interstitial H at the Σ11 (113)[1-10] symmetric tilt grain boundary in L12 Al3Sc, solute coverage 0.9 atoms/nm² | r²SCAN (remark: not checked against measurements) | segregation energy from the same sort of site in bulk Al3Sc (negative if bound) at the most stable site -0.81 eV